chalcopyrite AgInSe2, Ir substitutional on In (Ir(In)), sublattice concentration 1/10 by PBEsol => substitution energy 2.98 eV
ordered PbS0.75Se0.25 [Cmmm], Bi substitutional on Pb (Bi(Pb)) (next to 5 S and 1 Se), sublattice concentration 1/16 by r2SCAN+rVV10 => substitution energy 1.19 eV
NbPd9Ag2 [P4/mmm], In substituting for Pd (site 1 of 4), 1 in 18 by PET-MAD-S 1.6 (machine-learned potential) => substitution energy 0.66 eV
auricupride (AuCu3), Sc substitutional on Au (Sc(Au)), sublattice concentration 1/8 by HSE06 (remark: doubtful) => substitution energy -0.16 eV
BaSe3 [Cmcm], I substitutional on Se (I(Se)) (5-fold site), sublattice concentration 1/24 by LDA (remark: doubtful: it includes the strain energy of another functional's geometry) => substitution energy -0.93 eV
Sc3FeC3 [Cmcm], Pt substitutional on Fe (Pt(Fe)), sublattice concentration 1/4 by HSE06 (remark: doubtful) => substitution energy -0.23 eV
Ba2IrAgN [P4/mmm], P substitutional on N (P(N)), sublattice concentration 1/6 by r²SCAN => substitution energy 0.27 eV
KAgCdSe2 [P-1], Cu substituting for Ag (site 2 of 2), 1 in 6 by LDA (remark: doubtful: it includes the strain energy of another functional's geometry) => substitution energy -0.10 eV
Ti2Bi [I4/mmm], Sn substitutional on Bi (Sn(Bi)), sublattice concentration 1/10 by r2SCAN+SOC (remark: doubtful: it includes the strain energy of another functional's geometry) => substitution energy -0.40 eV
CoGa2 [P21/m], Cd substitutional on Ga (Cd(Ga)) (11-fold site), sublattice concentration 1/24 by OFR2 (remark: doubtful: it includes the strain energy of another functional's geometry) => substitution energy 0.87 eV
HZn2BO4 [P21], Cu substitutional on Zn (Cu(Zn)) (site 2 of 2), sublattice concentration 1/8 by r2SCAN+rVV10 (remark: doubtful: it relaxed to a cell whose proportions differ from the given one's by over 8%) => substitution energy 2.36 eV
purple plague (AuAl2) [Fm-3m], Na substitutional on Al (Na(Al)), sublattice concentration 1/32 by HSE06 (remark: doubtful) => substitution energy 1.42 eV
Cd3S2Se [Fdd2], Te substitutional on Se (Te(Se)), sublattice concentration 1/4 by AM05 (remark: doubtful: it includes the strain energy of another functional's geometry) => substitution energy 0.51 eV
TiRu6Al5 [C2/m], Cd substituting for Al (site 1 of 3), 1 in 15 by r²SCAN => substitution energy 3.07 eV
monoclinic Nb6C5 [C2/m], V substituting for Nb (site 1 of 2), 1 in 18 by BEEF-vdW (remark: doubtful: it includes the strain energy of another functional's geometry) => substitution energy 0.52 eV
Ta5Si3 [Fmmm], Pd substitutional on Si (Pd(Si)) (9-fold site), sublattice concentration 1/12 by mBEEF (remark: doubtful: it includes the strain energy of another functional's geometry) => substitution energy 1.19 eV